{"compound": "bare amorphous InGaZnO4", "system": "surface Zn atom (bonded to 3 O, and to Cl of the adsorbate; 1.7 Å below the adsorbate-free surface's top heavy atom) beside reacted SiH2Cl2 (split into ClH2Si (on O and Zn) and Cl (on Ga)), coverage 0.86 per nm²", "method": "PBEsol ΔSCF on r²SCAN+rVV10 geometries", "remark": "its lab check passed, but had no case like this; one small patch, and a learned potential made the glass; its calibration, in a metal, may not carry over; other products may be lower", "core-level Zn 2p3/2 binding energy (from the vacuum level of the adsorbate-free surface, calibrated to one measured line) [eV]": 1027.51}